First-principles data

| formula | symmetry | case | functional | remark | energy released on relaxing charge state +1 from the equilibrium geometry of charge state 0 to its own [eV] | S (q = +1, from the q = 0 geometry) | energy of the effective phonon mode at charge +1, 1D configuration coordinate for the +1/0 transition [meV] | energy released on relaxing charge state 0 from the equilibrium geometry of charge state +1 to its own [eV] | S (q = 0, from the q = +1 geometry) | energy of the effective phonon mode at charge 0, 1D configuration coordinate for the +1/0 transition [meV] |
|---|---|---|---|---|---|---|---|---|---|---|
| CuAu-I ordered In0.5Ga0.5As | P-4m2 | Ga-site Ru (Ru_Ga), spin-polarized, total moment 0 μB at charge state +1 and 1 μB at charge state 0 | r2SCAN meta-GGA | one charge would lose its carrier to a band; such values missed their lab check | 0.15 | 12 | 11 | 0.14 | 11 | 11 |